Computed values

When Y3FeIn5 in P-62m is calculated with SOGGA (remark: not the ground state), the density of states within about 0.2 eV of the Fermi energy is 0.829 states/eV per atom, the spin polarization near the Fermi level is -60.20 % and the highest spin magnetic moment among all atomic sites is 1.814 μB.
When PtAl4Ga intermetallic in P4/mmm, tetragonal is calculated with r²SCAN, the density of states within about 0.2 eV of the Fermi energy is 0.257 states/eV per atom.